Computed values

[HISS] an As vacancy near the interface of HfO2 on GaAs(110), 0.9 Å into the GaAs from interface 1, the upper (110) face of GaAs against HfO2, at a site bonded to 3 Ga + 1 Hf (remark: one site in one model; includes a wider rearrangement of the stack; the defect moves or rebonds away from this site; not converged with the cell's size; the same calculation in HSE06 missed its lab check): transition level above valence band of GaAs (-1/-3) = 1.27 eV